Simulation summary

Calculations on interstitial P in Sr3In2P4 (space group Pnnm) (in the growth that favours it most) with r2SCAN+rVV10 with HSE06 band edges yield a formation energy in the +1 charge state with the Fermi level at the valence band maximum of 1.04 eV, a formation energy in the 0 charge state with the Fermi level at the valence band maximum of 1.55 eV and a formation energy in the -1 charge state with the Fermi level at the valence band maximum of 2.52 eV. Calculations on Sb on As's site in Ga4Sb3As (space group P-43m) (in the growth that favours it most) with r2SCAN+rVV10 with HSE06 band edges (remark: Its formation energy is below zero at every Fermi level, so either the crystal takes up this defect in bulk, or a competing phase that would limit it isn't listed) yield a formation energy in the 0 charge state with the Fermi level at the valence band maximum of -0.15 eV.